With PET-OMat-S (machine-learned potential), we obtain for In2SnSe3 in P21/m a polycrystalline shear modulus in the Voigt-Reuss-Hill approximation of 6.51 GPa, a Young's modulus E in the Hill approximation of 16.32 GPa and a νH of 0.253. Calculations on Cu2SnCl6 in R-3 with rVV10 yield a polycrystalline shear modulus in the Voigt-Reuss-Hill approximation of 9.24 GPa, a Young's modulus E in the Hill approximation of 24.12 GPa, a C11 of 46.00 GPa, a C12 of 18.03 GPa and a C13 of 8.59 GPa.